First-principles data

Within PBE, Ta3Mo2CrN6 (C2/m) ((001) plane strained biaxially by -0.75%) is found to have a lattice constant a of 14.73 Å, a lattice constant b of 2.879 Å, a lattice constant c of 5.718 Å, a density of 11.92 g/cm³, a mean distance to the nearest neighbour of 2.155 Å and a shortest distance from N to its first shell of neighbours of 2.123 Å.

Within r²SCAN, NaLaScNbO6 (C2/m) is found to have a lattice constant a of 7.931 Å, a lattice constant b of 8.024 Å, a lattice constant c of 8.026 Å, a density of 5.146 g/cm³, a mean distance to the nearest neighbour of 2.088 Å and a β of the conventional cell of 90.11 °.

Within r²SCAN, CoPtNi2Si4 (Pm) (-2% uniaxial strain along [001]) is found to have a lattice constant a of 5.178 Å, a lattice constant b of 3.412 Å, a lattice constant c of 5.670 Å, a density of 8.020 g/cm³, a mean distance to the nearest neighbour of 2.289 Å and a shortest distance from Ni to its first shell of neighbours of 2.234 Å.

Within PBE, ordered Sn0.5Si0.5O2 (P21) ((100) plane strained biaxially by +1.6%) is found to have a lattice constant a of 7.489 Å, a lattice constant b of 7.708 Å, a lattice constant c of 7.719 Å, a density of 3.142 g/cm³, a mean distance to the nearest neighbour of 1.744 Å and a shortest distance from Si to its first shell of neighbours of 1.629 Å.

Within r²SCAN, thenardite (sodium sulfate) (Fddd) ((001) plane strained biaxially by -1.5%) is found to have a lattice constant a of 5.749 Å, a lattice constant b of 9.545 Å, a lattice constant c of 12.29 Å, a density of 2.797 g/cm³, a mean distance to the nearest neighbour of 1.720 Å and a shortest distance from Na to its first shell of neighbours of 2.323 Å. Experiment gives Na2SO4 (oF56, Fddd) a = 5.86 Å (on the paper's own axes). Experiment gives unstrained Na2SO4 (Fddd) a density of 2700 kg/m³ (323 to 373 K).

Within PBEsol, AuCo4In3 (P-6m2) (at 5 GPa) is found to have a lattice constant a of 2.842 Å, a lattice constant c of 17.76 Å, a density of 10.39 g/cm³, a mean distance to the nearest neighbour of 2.543 Å, a shortest distance from In to its first shell of neighbours of 2.715 Å and a longest distance from In to its first shell of neighbours of 2.842 Å.

Within PBEsol, CrGe2S3 (Immm) (+1.2% [001] uniaxial strain) is found to have a lattice constant a of 3.647 Å, a lattice constant b of 5.225 Å, a lattice constant c of 11.20 Å, a density of 4.566 g/cm³, a mean distance to the nearest neighbour of 2.548 Å and a shortest distance from Ge to its first shell of neighbours of 2.607 Å.

SnSi6C7 (R3m) ((11-20) plane strained biaxially by +1%) was studied in PBE, where its lattice constant a equals 3.187 Å, its lattice constant c equals 55.16 Å, its density equals 3.838 g/cm³, its mean distance to the nearest neighbour equals 1.920 Å, its shortest distance from Sn to its first shell of neighbours equals 2.066 Å and its longest distance from Sn to its first shell of neighbours equals 2.238 Å.